Within SevenNet-l3i5+D3(BJ) (machine-learned potential), Br substituting for Te (site 1 of 2) in epsilon-GaTe (space group P-6m2) (1 in 16) is found to have a substitution energy of -0.28 eV. A bromine substitutional on tellurium (3-fold site) in GeBi2Te4 (space group R-3m) (sublattice concentration 1/16) was studied in rev-vdW-DF2, where its substitution energy equals -0.32 eV. A cadmium substitutional on gallium (next to 3 In and 6 La) in In3La3TlGa2 (space group P3) (sublattice concentration 1/6) was studied in GGA-PBE, where its substitution energy equals 0.54 eV. Within GGA-PBE, a carbon substitutional on nitrogen (site 1 of 3) in ordered Hf0.2Zr0.8N (space group C2/m) (sublattice concentration 1/15) (remark: doubtful: it includes the strain energy of another functional's geometry) is found to have a substitution energy of 1.48 eV.